At the r2SCAN level, the (100) surface of Sc2Ir3Al (Cmmm) shows a work function of 4.44 eV.
At the r2SCAN level, the CaRh3B2 (21-31) surface (P6/mmm) shows a work function of 3.72 eV.
According to r2SCAN, the (11-21) surface of SmRh3Si2 (P6/mmm) has a work function of 4.40 eV.
At the r2SCAN level, the (001) surface of PtAu5 (C2/m) shows a work function of 5.12 eV.
According to r2SCAN, the TaRuPd2 (111) surface (P4/mmm) has a work function of 4.96 eV.
According to r2SCAN, the Sc2AsS (10-11) surface (P6_3/mmc) has a work function of 4.08 eV.
At the r2SCAN level, the MgTi2Ir3 (01-12) surface (P-3m1) shows a work function of 4.59 eV.
At the r2SCAN level, the VIr2Al8 (123) surface (Immm) shows a work function of 4.57 eV.
At the r2SCAN level, the (111) surface of antiperovskite Mn3ZnN (Pm-3m) shows a work function of 4.67 eV.
At the r2SCAN level, the SrZn3Ga (100) surface (I-4m2) shows a work function of 3.70 eV.
According to r2SCAN, the Hg8Bi (111) surface (P-1) has a work function of 4.03 eV.
According to r2SCAN, the (012) surface of TaRhGe (Pnma) has a work function of 4.44 eV.
At the r2SCAN level, the rhombohedral aluminum carbide (10-10) surface shows a work function of 4.85 eV.
According to r2SCAN, the Ti2NbSn (010) surface (Cmcm) has a work function of 4.45 eV.
At the PBEsol level, the HfNbGe (114) surface (I4/mmm) shows a work function of 4.13 eV.
According to r2SCAN, the YPdSi (010) surface (Pmmn) has a work function of 2.27 eV.